Calculated properties

NbTaYLaO8 (space group C2, no. 5); vdW-DF-cx (remark: doubtful: it includes the strain energy of another functional's geometry); formation energy referenced to the C2 phases of LaYTa2O8 and LaYNb2O8 -0.411 meV/atom